DFT results

[HSE06+SOC] monoclinic AgGaTeS (space group Cc): intrinsic electron or hole concentration at 900 K = 1.2e+15 cm⁻³
[r2SCAN+SOC] tetragonal MgCdZn₂Te₄ (magnesium cadmium zinc telluride) (space group I4̄2m): intrinsic electron or hole concentration at 900 K = 1.1e+15 cm⁻³
[r2SCAN+SOC] tetragonal silver indium ditelluride (space group P4̄m2) (remark: The undoped crystal's own electrons and holes change the coefficient by 10 μV/K or more up to 10¹⁸ per cm³ at 300 K, up to 10¹⁹ at 600 K and up to 10²⁰ at 900 K, and the second set's often at heavier doping and lower temperature too. Those values, of which some even have their sign reversed, hang on the gap, and on giving electrons and holes the same relaxation time. r2SCAN usually makes a gap too narrow. HSE06 gives these bands a gap of 0.45 eV): intrinsic electron or hole concentration at 300 K = 1.2e+17 cm⁻³, intrinsic electron or hole concentration at 600 K = 1.4e+18 cm⁻³, intrinsic electron or hole concentration at 900 K = 6e+18 cm⁻³
[r2SCAN+SOC] orthorhombic calcium hafnium sulfide (space group Pnma): intrinsic electron or hole concentration at 900 K = 1.7e+15 cm⁻³
[r2SCAN+SOC] tetragonal magnesium tin nitride (space group I4̄2d): intrinsic electron or hole concentration at 900 K = 7.6e+15 cm⁻³
[r2SCAN+SOC] rhombohedral ZrNb₃O₆ (zirconium niobium oxide) (space group R3̄) (remark: The undoped crystal's own electrons and holes change the coefficient by 10 μV/K or more up to 10¹⁸ per cm³ at 900 K, and the second set's often at heavier doping and lower temperature too. Those values hang on the gap, and on giving electrons and holes the same relaxation time. r2SCAN usually makes a gap too narrow. HSE06 gives these bands a gap of 1.93 eV): intrinsic electron or hole concentration at 600 K = 5.8e+15 cm⁻³, intrinsic electron or hole concentration at 900 K = 5.1e+17 cm⁻³
[r2SCAN+SOC] Bi2TeS5 (space group Cmcm) (remark: The undoped crystal's own electrons and holes change the coefficient by 10 μV/K or more up to 10¹⁹ per cm³ at 600 K and up to 10²⁰ at 900 K, and the second set's often at heavier doping and lower temperature too. Those values, of which some even have their sign reversed, hang on the gap, and on giving electrons and holes the same relaxation time. r2SCAN usually makes a gap too narrow. HSE06 gives these bands a gap of 0.59 eV): intrinsic electron or hole concentration at 300 K = 1.9e+16 cm⁻³, intrinsic electron or hole concentration at 600 K = 2.5e+18 cm⁻³, intrinsic electron or hole concentration at 900 K = 1.6e+19 cm⁻³
[HSE06+SOC] SbSiTe3 (space group R-3): intrinsic electron or hole concentration at 600 K = 2.8e+16 cm⁻³, intrinsic electron or hole concentration at 900 K = 6e+17 cm⁻³
[r2SCAN+SOC] monoclinic Ge₃Te₂Se (space group C2/m) (remark: The undoped crystal's own electrons and holes change the coefficient by 10 μV/K or more up to 10¹⁸ per cm³ at 300 K, up to 10¹⁹ at 600 K and up to 10²⁰ at 900 K, and the second set's often at heavier doping and lower temperature too. Those values hang on the gap, and on giving electrons and holes the same relaxation time. r2SCAN usually makes a gap too narrow. HSE06 gives these bands a gap of 0.31 eV): intrinsic electron or hole concentration at 300 K = 2.8e+17 cm⁻³, intrinsic electron or hole concentration at 600 K = 4.1e+18 cm⁻³, intrinsic electron or hole concentration at 900 K = 2.1e+19 cm⁻³
[HSE06+SOC] La2BiCuS5 (space group Pnma): intrinsic electron or hole concentration at 900 K = 1.4e+16 cm⁻³
[r2SCAN+SOC] tetragonal NiRhAs (nickel rhodium arsenide) (space group P4/nmm) (remark: The undoped crystal's own electrons and holes change the coefficient by 10 μV/K or more up to 10²¹ per cm³ at 300 K, up to 10²¹ at 600 K and up to 10²¹ at 900 K, and the second set's often at heavier doping and lower temperature too. Those values, of which some even have their sign reversed, hang on the overlap, and on giving electrons and holes the same relaxation time. r2SCAN can close a real gap. HSE06 gives these bands no gap): intrinsic electron or hole concentration at 300 K = 1.5e+21 cm⁻³, intrinsic electron or hole concentration at 600 K = 1.6e+21 cm⁻³, intrinsic electron or hole concentration at 900 K = 1.7e+21 cm⁻³
[HSE06+SOC] PbCl2-type ThS2 (space group Pnma): intrinsic electron or hole concentration at 900 K = 1.2e+15 cm⁻³